Calculated properties

[r2SCAN+rVV10] LuHSe (P4/nmm), (001) surface: surface energy = 0.37 J/m²